| compound | theory | closest Al(ads)–Co(surf) contact [angstrom] | shortest Al_ads–Al_surf distance [angstrom] | closest C(ads)–Co(surf) contact [angstrom] | closest C(ads)–Al(surf) contact [angstrom] | largest C-C bond length inside the adsorbate [angstrom] | d_Al–C of the adsorbed species [angstrom] |
|---|---|---|---|---|---|---|---|
| AlCpI adsorbed on Al/Co-terminated CoAl(110) | rev-vdW-DF2 | 2.42 | 2.54 | 2.08 | 2.31 | 1.52 | 2.17 |